1. Cd4Se3S (Pmn21), (120) surface: r2SCAN+rVV10 surface energy γ 0.46 J m-2